Computed values

rock salt LiCl, (110) surface, 10.7 Å film / PBE+D3(BJ) / CBM depth below vacuum 1.56 eV
NiAl in C2/m, No. 12 / vdW-DF-C09 / DOS near E_F (about ±0.4 eV) 0.445 states/eV per atom
Ni3Pd, (110) slab, about 8 Å thick ({111} on the underlying cubic axes), with Au for the outermost Pd / DFT-PBE / work function φ 5.18 eV
Pt2GeSi in Pmma, (100) surface, 7.5 Å film / DFT-PBE / DOS near E_F (about ±0.2 eV) 0.286 states/eV per atom
PdHfSi in Pnma, No. 62 / revPBE (remark: doubtful: it includes the strain energy of another functional's geometry) / formation energy per atom -0.91 eV atom⁻¹
L10 NiPt in P4/mmm, (110) surface, 5.7 Å film / vdW-DF-C09 / magnetic moment 0.52 Bohr magnetons per atom
scrutinyite-type SnO2, (100) surface, 9.6 Å film / DFT-PBE / CBM depth below vacuum 6.87 eV; vs measured: SnO2 (P42/mnm): electron affinity = 4.8 eV
NbTaMgO6 in P-42_1m, No. 113, (100) surface, 4.7 Å film / DFT-r2SCAN / ionization energy 8.28 eV
low cristobalite (SiO2), (001) surface, 8.9 Å film / DFT-PBE / ionization energy 8.15 eV; vs measured: SiO2 (amorphous): ionisation energy = 9.4 eV
CuPt-ordered In2PAs in R3m, Pb substituting for In (next to 1 As and 3 P), 1 in 14 / DFT (LDA) (remark: doubtful) / net spin magnetic moment per cell 0.001 Bohr magnetons / maximum atom-resolved spin moment 0.000 Bohr magnetons
NiPtCoFe3 in P3m1, No. 156 / r2SCAN+rVV10 / DOS near E_F (about ±0.4 eV) 0.649 states/eV per atom / spin polarization near E_F -59.53 % / maximum atom-resolved spin moment 2.930 Bohr magnetons
Sn3SSe5 in Cm, No. 8 / rev-vdW-DF2 (remark: doubtful: it includes the strain energy of another functional's geometry) / formation energy per atom -0.38 eV atom⁻¹
InSc2N3 in P-3m1, No. 164, Mg substitutional on In, 1 in 8 / DFT-r2SCAN / unit-cell edge length a 3.226 angstrom / c-axis lattice parameter 15.59 angstrom / ⟨d⟩ from the doped site to its 6 NNs 2.297 angstrom / ΔV_atom/V_atom -0.683 %
TiSiGe in F222, No. 22 / MACE-MPA-0 (machine-learned potential) / cell volume per atom 15.1 Å³ per atom
Al6PAs2Sb3 in P3m1, No. 156, Si substitutional on Sb (site 3 of 3), 1 in 12 / DFT-r2SCAN / unit-cell edge length a 4.141 angstrom / c-axis lattice parameter 20.47 angstrom / ⟨d⟩ from the doped site to its 4 NNs 2.424 angstrom / ΔV_atom/V_atom -1.217 %
Ag3Al4 in C2/m, (100) surface, 17.2 Å film / DFT-PBEsol / DOS near E_F (about ±0.2 eV) 0.408 states/eV per atom